{"compound": "reactant adduct in the vapor-phase protolysis step In(NH2)2F + NH3 → In(NH2)3 + HF", "system": "singlet spin state", "method": "ωB97X-D3(BJ)", "length of the In–F bond that is cleaved in the reaction [Å]": 2.00, "In-F Mayer bond order (bond broken by the reaction)": 0.75, "length of the H–N bond that is cleaved in the reaction [Å]": 1.02, "H-N Mayer bond order (bond broken by the reaction)": 0.96, "indium–nitrogen distance for the bond that the reaction forms [Å]": 2.31, "Mayer bond order for the indium–nitrogen bond established in the course of the reaction": 0.38}